First-principles data

Task: estimate the DFT (r2SCAN) result for Pd migration by the interstitial mechanism in HfO2 [Pca21] (path: the lowest for long-range travel along one line, charge 0) (remark: not checked against measurements).
Answer: migration energy barrier 0.87 eV, migration volume (positive if pressure raises the barrier) 3.3 Å³, biaxial strain sensitivity of the activation energy for migration, (001) plane, tension positive -152 meV/% and strain derivative of the migration barrier for uniaxial stress along [100] (tensile strain positive) -81 meV/%

Q: What does r2SCAN ΔSCF on r2SCAN+rVV10 geometries give for a C atom (in C9H15Pt; bonded to 3 C and Pt) of the adsorbed product of the step Pt(MeCp)Me3 → C9H15Pt* + H* (Pt(MeCp)Me3 dissociates at a C-H bond of the ring's methyl) on bare Ru(0001) (coverage 0.99 per nm²) (remark: not checked against measurements; the product may have lower forms)?
A: The core-level C 1s binding-energy shift (relative to C bonded to 3 C and Pt in gaseous Pt(MeCp)Me3, after adding the adsorbate-free surface's work function) is -0.06 eV, the initial-state part of the C 1s shift (relative to C bonded to 3 C and Pt in gaseous Pt(MeCp)Me3, after adding the adsorbate-free surface's work function) is 2.26 eV and the final-state (screening) part of the C 1s shift (relative to C bonded to 3 C and Pt in gaseous Pt(MeCp)Me3, after adding the adsorbate-free surface's work function) is -2.32 eV.

Q: What does DFT (r2SCAN) give for an O atom (of a hydroxyl; neighbours Ga at 1.88 Å (which has 4 O), Zn at 2.17 Å (4 O); H at 0.972 Å; 0.97 Å from the defect) at interstitial H (charge +1; as a hydroxyl; nearest metals Ga at 2.4 Å, Zn at 2.7 Å, Zn at 2.9 Å, Zn at 2.9 Å and Ga at 3.1 Å) in underdense amorphous InGaZnO4 of density 5.24 g/cm³ (remark: not checked against measurements; a learned potential made the glass; without the cell's charged background, about 0.2 eV higher per unit of positive charge; with the core hole its sign may differ)?
A: The initial-state ΔBE(O 1s) vs. the O mean in the defect-free film is 0.97 eV and the defect-induced initial-state shift in the O 1s binding energy of the same atom is 1.14 eV.

Q: What does hybrid DFT (HSE06) give for a Si atom (bonded to 1 N at 1.82 Å and 3 Si at 2.37 to 2.42 Å; bonded to the added N; 2.0 Å into the Si from the interface) at a Si dangling bond (backed by three Si, a centre of the Pb family) with N in place of the Si (charge 0; 1.1 Å into the Si from the interface) in a stack of Si(001)–SiO2 interface model 3 (remark: one small model of the interface)?
A: The Si IAO charge (ground state) is 0.35 e.

Q: What does HSE06 on r2SCAN+rVV10 geometries give for wurtzite Al0.75Sc0.25N with B on 12.5% of the cation sites (stress-free, one quasi-random Al30Sc12B6N48 cell, lowest unconstrained path found for polarization reversal in 48 formula units) (remark: not checked against measurements)?
A: The ferroelectric switching barrier is 42.9 meV per formula unit.

Q: What does r2SCAN with HSE06 band edges give for the point defect Y_Ta in LiNbO3-type LiTaO3 (remark: a further charge may be stable)?
A: The max. stable charge state q is 2 e and the lowest charge state that is stable is -2 e.

Task: estimate the HSE06 on r2SCAN geometries result for an H atom (of a hydroxyl; nearest O at 0.994 and 1.69 Å; its O has Ga at 1.86 Å (which has 4 O), Ga at 1.96 Å (5 O)) at interstitial H (charge +1; as a hydroxyl; nearest metals Ga at 2.4 Å, Ga at 2.5 Å, Ga at 2.6 Å, Ga at 2.7 Å and Ga at 3.2 Å) in amorphous form of Ga2O3 (remark: such values missed their lab check, which had only other elements; a learned potential made the glass).
Answer: ²H quadrupolar coupling constant (C_Q) 0.205 MHz and quadrupolar asymmetry parameter η_Q 0.05

Q: What does r2SCAN+rVV10//rev-vdW-DF2 give for the reaction TaNBr* → TaN* + Br* on N-terminated ε-TaN(10-11) (remark: the same calculation in rev-vdW-DF2 missed its lab check)?
A: The activation energy from the adsorbed reactant is 0.37 eV.